Calculated properties

Task: estimate the HSE06 result for BeMoO4 in P3121.
Answer: computed least direct gap 5.64 eV

Task: estimate the r2SCAN+U result for MnPrO3 in Pnma, No. 62 (remark: 4f moments left out).
Answer: largest atomic moment 3.44 μB, magnetisation 0.77 T and lead of parallel spins over the best other order 9 meV per magnetic atom